First-principles data

r2SCAN meta-GGA run on InGaZnO4 in the amorphous phase, O atom (neighbours Ga at 1.85 Å (which has 4 O), Ga at 1.85 Å (4 O), In at 2.21 Å (5 O); 3.04 Å from the defect) at an O vacancy (charge +1; the missing O was bonded to 1 In and 3 Zn; nearest metals Zn at 1.9 Å, Zn at 2.1 Å, In at 2.1 Å, Zn at 2.5 Å and Ga at 3.3 Å) (remark: not checked against measurements; a learned potential made the glass; it may ionize in a larger cell; this form is never the stable one in HSE06) finished: isotropic hyperfine interaction constant of the ¹⁷O nucleus = -40.3 MHz, smallest-magnitude principal value of the ¹⁷O hyperfine tensor = -33.6 MHz, ¹⁷O hyperfine principal value (intermediate in magnitude) = -33.7 MHz, ¹⁷O hyperfine coupling Azz (largest-magnitude principal value) = -53.4 MHz